Simulation summary

H-terminated Si(001)-(2×1), band of the Si-H stretch of SiH2 bonded to two Si (the higher in wavenumber of 2 such; one mode per cell) at the reacting site before the step H* + H* → H2(g) (with both atoms from the first of two neighbouring top atoms that aren't dimerised (SiH-H and GeH-H); each site atom also has an outer H), simulation cell of 2.4 nm² / DFT (PBEsol) (remark: not checked against measurements; rough, from few k-points) / integrated IR absorption intensity per cell, summed over both in-plane polarisations: 71 km/mol
amorphous SiO2 with 4.1 OH per nm², band of the Si-O stretch of OH bonded to Si (mixed with the motion of the slab's own bonds; the higher in wavenumber of 2 such; one mode per cell) at the reacting site before the step O-H* + Si2Cl6 → O-Si(SiCl3)Cl2* + HCl (SiCl3 = trichlorosilyl), 1.5 nm² cell / r²SCAN+rVV10 (remark: not checked against measurements; one small patch, and a learned potential made the glass) / IR intensity per cell with the field normal to the surface: 59 km/mol